First-principles data

| compound | system | method | remark | vertical level above valence band of 4H-SiC (charge +1 to 0) [eV] | relaxation energy after the vertical transition (charge +1 to 0) [eV] | mass-weighted displacement ΔQ between the charge states (+1/0) [amu^½ Å] |
|---|---|---|---|---|---|---|
| a C dangling bond (backed by three Si) near the interface of SiO2 on 4H-SiC(11-20) | 0.9 Å into the 4H-SiC from interface 2 | HSE06 | one site in one model; one charge is only metastable; this method failed its lab check | 0.35 | 0.45 | 1.3 |